First-principles data

| compound | case | theory | remark | thermochemical threshold energy at 0 K [eV] |
|---|---|---|---|---|
| gas-phase ion-pair formation e⁻ + tBuSH → tBu⁺ + SH⁻ + e⁻ | parent molecule: tert-butanethiol | ωB97M-V//ωB97X-D3(BJ) | not checked against measurements | 7.39 |
| gas-phase electron-impact dissociative ionization e + SiHFBr2 → SiFBr2⁺ + H + 2e | - | PBE0-D3(BJ)//ωB97X-D3(BJ) | not checked against measurements | 11.68 |
| F⁺ fragment ion production via e⁻ + CFClI → CClI + F⁺ + 2e⁻ in the gas phase | - | ωB97M-V//ωB97X-D3(BJ) | not checked against measurements | 21.72 |
| gas-phase dissociative electron attachment e⁻ + SiMe3Br → SiMe3⁻ + Br | - | CCSD(T)//ωB97X-D3(BJ) | not checked against measurements | 3.39 |
| gas-phase ion-pair formation e⁻ + GeMe3Cl → GeMe2Cl⁺ + CH3⁻ + e⁻ | - | PBE0-D3(BJ)//ωB97X-D3(BJ) | not checked against measurements | 10.31 |
| the gas-phase ion-pair formation e⁻ + GeCl2(py) → GeCl(py)⁺ + Cl⁻ + e⁻ | py: pyridine | ωB97M-V//ωB97X-D3(BJ) | not checked against measurements | 6.27 |
| electron-attachment-induced fragmentation of vapor-phase RuOBr4 into RuBr4⁻ and neutral O | - | B2GP-PLYP-D3(BJ)//ωB97X-D3(BJ) | not checked against measurements; a ground state's spin is unsure | 0.35 |
| gas-phase dissociative electron attachment e⁻ + IrCp(CO)(OH2) → Ir(CO)(OH2) + Cp⁻ | - | ωB97M-V//ωB97X-D3(BJ) | not checked against measurements | 1.06 |
| the gas-phase dissociative electron attachment e⁻ + AlMe2(NMe2) → AlMe2 + NMe2⁻ | - | CCSD(T)//ωB97X-D3(BJ) | not checked against measurements | 3.64 |
| the gas-phase dissociative electron attachment e⁻ + Sb(vinyl)3 → Sb(vinyl)2⁻ + C2H3 | - | PBE0-D3(BJ)//ωB97X-D3(BJ) | not checked against measurements | 1.30 |
| the gas-phase dissociative ionization e⁻ + HfClBr2 → HfClBr + Br⁺ + 2 e⁻ | - | r2SCAN-D4//ωB97X-D3(BJ) | not checked against measurements | 16.56 |
| gas-phase ion-pair formation e⁻ + GeMe3(SMe) → GeMe2(SMe)⁺ + CH3⁻ + e⁻ | - | B2GP-PLYP-D3(BJ)//ωB97X-D3(BJ) | not checked against measurements | 9.46 |